B2GP-PLYP-D3(BJ)//ωB97X-D3(BJ) predicts that gas-phase loss of pyridine from Co(CO)(NO)(py) (py: pyridine) (remark: not checked against measurements) has a bond dissociation energy at 0 K of 0.81 eV.

ωB97M-V//ωB97X-D3(BJ) predicts that the gas-phase dissociation Ir(iPr-amd)(C2H4) → Ir(C2H4) + iPr-amd (iPr-amd: N,N'-diisopropylacetamidinato) (remark: not checked against measurements) has a bond dissociation energy at 0 K of 3.73 eV.

ωB97M-V//ωB97X-D3(BJ) predicts that the gas-phase dissociation BH(tBu)2 → BH(tBu) + tBu (remark: not checked against measurements) has a bond dissociation energy at 0 K of 4.03 eV.

CCSD(T)//ωB97X-D3(BJ) gives the gas-phase dissociation GeCl2(SMe2) → GeCl(SMe2) + Cl (remark: not checked against measurements) a bond dissociation energy at 0 K of 4.00 eV.

ωB97M-V//ωB97X-D3(BJ) gives the gas-phase dissociation Hf(NMe2)3(SMe) → Hf(NMe2)2(SMe) + NMe2 (remark: not checked against measurements) a bond dissociation energy at 0 K of 4.23 eV.

ωB97M-V//ωB97X-D3(BJ) predicts that gas-phase loss of pyridine from ScCl3(py) (py: pyridine) (remark: not checked against measurements) has a bond dissociation energy at 0 K of 1.72 eV.

CCSD(T)//ωB97X-D3(BJ) gives the gas-phase dissociation Pt(MeCp) → Pt + MeCp (remark: not checked against measurements; a ground state's spin is unsure) a bond dissociation energy at 0 K of 2.70 eV.

ωB97M-V//ωB97X-D3(BJ) gives the gas-phase dissociation NbCl4(OtBu) → NbCl3(OtBu) + Cl (remark: not checked against measurements) a bond dissociation energy at 0 K of 3.07 eV.

ωB97M-V//ωB97X-D3(BJ) gives the gas-phase dissociation WO2(NEt2)2 → WO2(NEt2) + NEt2 (remark: not checked against measurements) a bond dissociation energy at 0 K of 3.82 eV.

B2GP-PLYP-D3(BJ)//ωB97X-D3(BJ) gives the gas-phase dissociation AsMe2(OSiMe3) → AsMe(OSiMe3) + CH3 (remark: not checked against measurements) a bond dissociation energy at 0 K of 2.65 eV.

ωB97M-V//ωB97X-D3(BJ) gives the gas-phase dissociation Sb(SiMe3)Cl2 → Sb(SiMe3)Cl + Cl (remark: not checked against measurements) a bond dissociation energy at 0 K of 3.35 eV.

r²SCAN-D4//ωB97X-D3(BJ) gives the removal of CO from gaseous Cr(CO)4(N2) to leave Cr(CO)3(N2) (remark: not checked against measurements) a bond dissociation energy at 0 K of 1.80 eV.